| Crystal | Space group | Theory | Calculated bandgap energy [eV] |
|---|---|---|---|
| orthorhombic Co2 Mg1 Sn2 | Pmmn | HSE06 | 0.00 |